clean TiN(100) surface, surface Ti atom (bonded to 5 N, and to C of the adsorbate; level with the adsorbate-free surface's top heavy atom) beside reacted hexafluorobutadiene (split into C4F5 (on Ti) and F (on Ti)), surface concentration Γ = 0.86 nm⁻²; r2SCAN ΔSCF on r2SCAN+rVV10 geometries (remark: its lab check passed, but had no case like this; other products may be lower); core-level Ti 2p3/2 binding-energy shift (relative to the substrate's own line) 0.22 eV; initial-state part of the Ti 2p3/2 shift (relative to the substrate's own line) 0.20 eV; final-state (screening) part of the Ti 2p3/2 shift (relative to the substrate's own line) 0.02 eV